Simulation summary

| compound | case | method | remark | result |
|---|---|---|---|---|
| low-cristobalite SiO2(101) (single-silanol coverage: 4.9 nm⁻²) | band of the bend of OH bonded to Si (the 2nd highest in wavenumber of 3 such; one mode per cell) at the reacting site after the step O-H* + Mo(NtBu)2(NMe2)2 → O-Mo(NtBu)2(NMe2)* + HNMe2, A_cell = 1.6 nm² | GGA-PBEsol | not checked against measurements; the product may have lower forms; rough, from few k-points | infrared intensity per cell, sum of the two in-plane polarizations 62 km/mol |
| Si(100)-(2×1), with one NH2 and one H on each dimer, and every NH2 on the same side of the row | band of the wag of NH2 bonded to Si (mixed with the Si-N stretch of NH2 bonded to Si; 2 modes per cell) at the reacting site after the step N-H* + HfCl4 → N-HfCl3* + HCl, 1.2 nm² cell | rev-vdW-DF2 | not checked against measurements; the product may have lower forms | I_IR per cell (E ⊥ surface) 40 km/mol |